r²SCAN+rVV10 gives a pseudomorphic Ag overlayer on clean TaC(100) (1 monolayer) a work function of 4.69 eV, a shortest distance from the first layer to substrate C of 2.27 Å, a Bader charge per atom of the first layer of -0.04 e, a magnitude of the top layer's Hirshfeld spin moment per atom of 0.00 μB and a top layer's d-band centre relative to the Fermi level of -4.15 eV.
PBE0-D3(BJ)//ωB97X-D3(BJ) gives the gas-phase ion-pair dissociation e⁻ + RuH₂(CO) → RuH(CO)⁺ + H⁻ + e⁻ (remark: not checked against measurements) a thermochemical threshold energy at 0 K of 10.22 eV.
HSE06 (partly with r²SCAN force constants) + T-matrix gives Y on Al's site in α-Al2O3 (R-3c) (neutral) (remark: not checked against measurements) a resonant phonon-scattering frequency of 3.8 THz.
harmonic transition-state theory on RPBE//rev-vdW-DF2 predicts that the reaction CNH2* → NH2* + C* on Si-terminated NiSi2(111) has a log10 of the forward rate constant in s⁻¹ (200 °C) of 2.5, a log10 of the forward rate constant in s⁻¹ (300 °C) of 4.3, a log10 of the forward rate constant in s⁻¹ (400 °C) of 5.6 and a log10 of the backward rate constant in s⁻¹ (300 °C, per site at unit coverages) of 2.1.